First-principles data

amorphous In-Ga-Zn oxide (In:Ga:Zn = 1:3:2), O atom (bonded to 1 In and 2 Ga; 2.65 Å from the defect) at an O vacancy holding two H (charge 0; as two H on metals; the missing O was bonded to 2 Ga and 1 Zn; nearest metals Ga at 1.7 Å, Zn at 2.0 Å, Ga at 2.0 Å, Ga at 3.1 Å and In at 3.4 Å)
functional: r2SCAN
remark: not checked against measurements; a learned potential made the glass; with the core hole its sign may differ
initial-state O 1s binding-energy shift (relative to its element's mean in the defect-free film): 0.25 eV
initial-state O 1s binding-energy shift (relative to the same atom without the defect): 0.11 eV